CuNi₃Sn₂Sb(010) surface [#8], 4.0 Å film
functional: BEEF-vdW
remark: doubtful: it includes the strain energy of another functional's geometry
specific surface energy: 0.99 J m-2

Ga₂SSeTe [#8]
functional: GW (G₀W₀@r²SCAN)
computed VBM–CBM gap: 1.76 eV

ordered W₀.₅Mo₀.₅S₂ [#7], nanosheet, 2 layers
functional: DFT-LDA
hole effective mass (harmonic mean over directions): 1.321 m_0

Ge4Si7C [R3], neutral Si vacancy (site 3 of 5), 24-atom cell, from the pure elements
functional: r2SCAN meta-GGA
formation energy E_f: 2.42 eV

WFe5Al4 [P4/mmm]
functional: HSE12s
computed VBM–CBM gap: 0.00 eV

SrAlSiH [P3m1], (11-20) surface, 4.2 Å film
functional: HSE06 hybrid DFT
specific surface energy: 0.93 J m-2

HfSeH₂ [#160]
functional: HSE06 hybrid DFT
volume per atom: 11.9 Å³/atom

CuZnBi [#216]
functional: HSE06 hybrid DFT
enthalpy of formation: 0.05 eV atom⁻¹